ZnAl2B6 (space group P6/mmm), P6/mmm order with 50% unlike pairs by TM → density of states within about 0.4 eV of the Fermi level 0.109 states/eV per atom
VMoB$_{3}$ (space group No. 38), 39% unlike-species pairs, Amm2 ordering by HSE12s → density of states within about 0.4 eV of the Fermi level 0.295 states/eV per atom
Cu$_{3}$AgAl$_{3}$ (space group No. 146) by HSE06 → density of states within about 0.4 eV of the Fermi level 0.232 states/eV per atom
V$_{2}$SnO$_{6}$ (space group No. 162), non-spin-polarized by LAK → density of states within about 0.4 eV of the Fermi level 0.714 states/eV per atom
SrPb$_{3}$ (space group No. 166) by PBEsol → density of states within about 0.4 eV of the Fermi level 0.502 states/eV per atom
GeSn3S7Te (space group P3m1) by optB88-vdW → density of states within about 0.4 eV of the Fermi level 0.182 states/eV per atom
Ba3Cr2O8 (space group R-3m) by AM05 → density of states within about 0.4 eV of the Fermi level 0.407 states/eV per atom, spin polarisation near the Fermi level 95.20 %, largest spin moment on one atom 0.859 μB
LaY2Fe9 (space group R-3m) by r2SCAN → density of states within about 0.4 eV of the Fermi level 0.773 states/eV per atom, spin polarisation near the Fermi level -58.09 %, largest spin moment on one atom 2.564 μB